Computed values

According to DFT (PBEsol), ZrCa6Se8 (Fm-3m) (biaxially strained by +2.4% in the (111) plane, cell otherwise fixed) has a lowest optical phonon at the zone centre (negative if imaginary) of 71.90 cm⁻¹, a mean electronic relative permittivity of 6.037, a long-wavelength refractive index (mean over directions) of 2.457 and a birefringence (extraordinary less ordinary index) of 0.000. At the PET-MAD-S 1.6 (machine-learned potential) level, TaKN2 (I-42d) shows a lowest optical phonon at the zone centre (negative if imaginary) of 76.14 cm⁻¹. At the DFT (PBEsol) level, FeReB2 (Amm2) (fixed MnFeB2 cell) shows a lowest optical phonon at the zone centre (negative if imaginary) of 229.9 cm⁻¹. At the PET-OMat-S (machine-learned potential) level, GaAl4P2As3 (R3m) shows a lowest optical phonon at the zone centre (negative if imaginary) of 49.65 cm⁻¹. According to r2SCAN+D3(BJ), CdI2-type hafnium disulphide (+1.5% (0001) biaxial strain) has a lowest optical phonon at the zone centre (negative if imaginary) of 154.8 cm⁻¹. According to rVV10, 1T-hafnium diselenide (-1.2% (0001) biaxial strain) has a lowest optical phonon at the zone centre (negative if imaginary) of 84.45 cm⁻¹, a mean lattice thermal conductivity at 300 K of 6.679 W/(m K), a lattice thermal conductivity across the c axis at 300 K of 9.120 W/(m K) and a mean lattice thermal conductivity at 300 K with a single isotope of each element of 6.738 W/(m K). At the DFT (PBEsol) level, TiWSiC3 (P3m1) shows a lowest optical phonon at the zone centre (negative if imaginary) of 69.72 cm⁻¹. At the DFT (PBEsol) level, AlKSbH (R3m) shows a lowest optical phonon at the zone centre (negative if imaginary) of 85.16 cm⁻¹, a mean electronic relative permittivity of 7.073, a long-wavelength refractive index (mean over directions) of 2.659 and a birefringence (extraordinary less ordinary index) of -0.707. At the PET-OMat-S (machine-learned potential) level, TiNbMoAl5 (P4/mmm) shows a lowest optical phonon at the zone centre (negative if imaginary) of 114.1 cm⁻¹. At the SevenNet-0 (machine-learned potential) level, ZrSiC2 (R3m) shows a lowest optical phonon at the zone centre (negative if imaginary) of 141.6 cm⁻¹. At the DFT (r2SCAN) level, Zn4MgSeTe4 (Imm2) shows a lowest optical phonon at the zone centre (negative if imaginary) of 42.22 cm⁻¹, a mean electronic relative permittivity of 6.955 and a long-wavelength refractive index (mean over directions) of 2.637. According to DFT (r2SCAN), Zn6SSe4Te (P3m1) has a lowest optical phonon at the zone centre (negative if imaginary) of 31.65 cm⁻¹, a mean lattice thermal conductivity at 300 K of 10.16 W/(m K), a lattice thermal conductivity across the c axis at 300 K of 11.35 W/(m K) and a mean lattice thermal conductivity at 300 K with a single isotope of each element of 10.58 W/(m K). According to MACE-MPA-0 (machine-learned potential), PdAgO2 (Pmmm) (+1% biaxial strain in the (001) plane) has a lowest optical phonon at the zone centre (negative if imaginary) of 100.7 cm⁻¹. At the DFT (PBEsol) level, Ga3SbTe2 (P-3m1) shows a lowest optical phonon at the zone centre (negative if imaginary) of 59.12 cm⁻¹, a resistivity from phonons at 300 K (in the basal plane) of 16.93 μΩ cm, a resistivity from phonons at 300 K (along c) of 15.73 μΩ cm, an electron-phonon coupling constant λ of 0.663 and an electrons' mean free path at 300 K of 8.219 nm. At the DFT (PBEsol) level, Cr4Ru (I4/m) (+1% biaxial strain in the (001) plane) shows a lowest optical phonon at the zone centre (negative if imaginary) of 149.9 cm⁻¹. At the DFT (r2SCAN) level, Te2SeSO8 (Cm) shows a lowest optical phonon at the zone centre (negative if imaginary) of -82.71 cm⁻¹, a mean electronic relative permittivity of 4.217 and a long-wavelength refractive index (mean over directions) of 2.054.